{"formula": "hydroxylated monoclinic HfO2 (-111) facet with 2.3 terminal OH and 2.3 μ-OH groups per nm²", "case": "C atom (in C3H7AlO; bonded to H, O and 2 C) of the adsorbed product of the step O-H* + O-AlMe(OiPr)* → (O)2Al(OiPr)* + CH4 (earlier: AlMe2(OiPr) monomer binds at O-H and loses Me as CH4), at a coverage of 0.76/nm²", "xc": "HSE06 ΔSCF on r2SCAN+rVV10 geometries", "remark": "not checked against measurements; the product may have lower forms", "E_B(C 1s) − E_B(C 1s of C bonded to H, O and 2 C in gaseous AlMe2(OiPr)) [eV]": -0.39}
{"formula": "hydroxylated monoclinic ZrO2(-111), with 4.5 bridging OH per nm²", "case": "C atom (bonded to 2 H and 2 C; one of 2 alike) of intact adsorbed tricarbonyl(1,3-cyclohexadiene)ruthenium, coverage 0.75 per nm²", "xc": "r2SCAN ΔSCF on r2SCAN+rVV10 geometries", "remark": "not checked against measurements", "core-level C 1s binding-energy shift (relative to C bonded to 2 H and 2 C in gaseous Ru(chd)(CO)3) [eV]": -0.41, "initial-state part of the C 1s shift (relative to C bonded to 2 H and 2 C in gaseous Ru(chd)(CO)3) [eV]": 0.33, "final-state (screening) part of the C 1s shift (relative to C bonded to 2 H and 2 C in gaseous Ru(chd)(CO)3) [eV]": -0.74}